{"compound": "ZrNbO7P", "space_group": "P-3, #147", "method": "r²SCAN", "static dielectric constant ε_0": 9}
{"compound": "YMg3Al5Si3N12", "space_group": "P1", "method": "r²SCAN", "static dielectric constant ε_0": 10}
{"compound": "LiSbO3", "space_group": "R3c, #161", "method": "r²SCAN", "static dielectric constant ε_0": 13}
{"compound": "TaCsF6", "space_group": "R-3, #148", "method": "r²SCAN", "static dielectric constant ε_0": 6}
{"compound": "BeSrRbF5", "space_group": "P3m1, #156", "method": "r²SCAN", "static dielectric constant ε_0": 9}
{"compound": "Cs2MgHfO4", "space_group": "I-4", "method": "r²SCAN", "static dielectric constant ε_0": 11}
{"compound": "Zr3N4", "space_group": "R-3m, #166", "method": "r2SCAN+rVV10", "static dielectric constant ε_0": 64, "observed": "Zr3N4 (amorphous): static permittivity 36 (film, grown by atomic layer deposition)"}
{"compound": "demicheleite-(I) (BiSI)", "method": "r2SCAN+rVV10", "static dielectric constant ε_0": 39}
{"compound": "ThSe2", "space_group": "Amm2", "method": "r²SCAN", "static dielectric constant ε_0": 33}
{"compound": "Sc2H3P3O9", "space_group": "P63/m, #176", "method": "r²SCAN", "static dielectric constant ε_0": 6}
{"compound": "ScLiS2", "space_group": "I41/amd, #141", "method": "r²SCAN", "static dielectric constant ε_0": 24}
{"compound": "Al2BeS4", "space_group": "I-42m, #121", "method": "r²SCAN", "static dielectric constant ε_0": 7}